Q: What does r²SCAN give for substitutional Mn on Mo sites at the (103)[010] symmetric tilt grain boundary of C11b-MoSi2 (most stable site, one solute atom per 0.99 nm²)?
A: The d_min(Mn-Si) at the Mn solute is 2.50 Å, the d_min(Mn-Mo) at the Mn solute is 3.15 Å, the q_Bader of the Mn solute is 0.22 e, the Hirshfeld-projected local moment on the Mn impurity atom is 1.39 μB and the V_Vor(Mn solute) is 12.7 Å^3.